DFT results

Within DFT-r2SCAN, orthorhombic SnCrLiS4 [Imma] is found to have a specific heat at constant volume at 298 K of 0.501 J g⁻¹ K⁻¹. orthorhombic Zr6O11 [Pmm2] was studied in DFT-r2SCAN, where its specific heat at constant volume at 298 K equals 0.450 J g⁻¹ K⁻¹.